Calculated properties

Formula & System & Functional & Remark & Binding energy offset of the ruthenium 3d5/2 photoemission peak from the substrate's own peak [eV] & Ru 3d5/2 initial-state shift vs. the substrate line [eV] & Final-state (screening) contribution to the Ru 3d5/2 binding energy shift from the substrate line [eV] \\
\hline
clean (110) surface of RuAl & surface Ru atom (bonded to 6 Al and 4 Ru, and to I of the adsorbate; 0.1 Å above the adsorbate-free surface's top heavy atom; one of 5 alike) beside reacted SiI4 (split into ISi (on Ru) and 3 × I (on Ru)), areal coverage of 1.00 per square nanometer & r2SCAN ΔSCF on r2SCAN+rVV10 geometries & its lab check passed, but had no case like this; other products may be lower & 0.09 & 0.22 & -0.13 \\